DFT results

formula  symmetry  system  theory  remark  result
Mo2Co3Si Laves phase  -  -  DFT-r2SCAN  the magnetic order is undecided  total magnetic moment per atom 0.11 μB/atom
ScIrS3  P-1  -  r²SCAN+rVV10  -  E_f -1.32 eV per atom
CuIrO2  Pmmm  -  DFT-r2SCAN  -  volumetric mass density 10.43 g/cm^3; E_hull (compound itself excluded from the hull) 146 meV atom⁻¹; cohesive energy (E_coh) 4.77 eV per atom; DOS at the Fermi level 0.30 per eV per atom
TeO  P212121  -  r²SCAN+rVV10  -  total magnetic moment per atom 0.00 μB/atom
Mg3ZrO5  C2/m  -  DFT-r2SCAN  -  volumetric mass density 4.00 g/cm^3; E_hull (compound itself excluded from the hull) 149 meV atom⁻¹; cohesive energy (E_coh) 5.86 eV per atom
Na2Ti2NbTe5  Pmm2  (0 0 1) slab  DFT-r2SCAN  -  specific surface energy 0.47 J/m²
Nb2Fe  I41/amd  -  DFT-r2SCAN  -  volume 16.2 Å3/atom
Sc3VFe5  R-3m  -  DFT-r2SCAN  -  volume 15.1 Å3/atom
LiSr3OsO6  C2  -  DFT-r2SCAN  -  site magnetic moment (max.) 1.39 Bohr magnetons; saturation magnetization 0.00 T; lowest energy among non-FM spin configurations, referenced to FM -11 meV per magnetic atom
MnFeB  Ima2  (011) surface  DFT-r2SCAN  -  specific surface energy 2.79 J/m²
Y2PtAs2  Ibam  -  the RPA on formation and cohesion (on r²SCAN's orbitals)  from grey As  RPA formation energy -1.33 eV per atom
Cu2RuO6  P321  -  DFT-r2SCAN  -  E_f -0.65 eV per atom